We ran DD-RSH-CAM on antisite Hf on the Bi sublattice in Bi6HfO16P2 (space group No. 5) (direct coordinates 0.17 0.5 0.68, Wyckoff symbol 4c) (remark: further charges may be stable) and found that its charge-state transition level (+/0) referenced to the VBM is 4.55 eV, its charge-state transition level (+/0) under the CBM is 0.42 eV, its charge-state transition level (0/−) referenced to the VBM is 4.66 eV and its charge-state transition level (0/−) under the CBM is 0.31 eV.

We ran HSE06 on Cl incorporated on the O sublattice in hexagonal GaInO3 (space group No. 194) (4f position, fractional coordinates 1/3, 2/3, 0.09) and found that its charge-state transition level (+/0) referenced to the VBM is 3.25 eV and its charge-state transition level (+/0) under the CBM is 0.02 eV.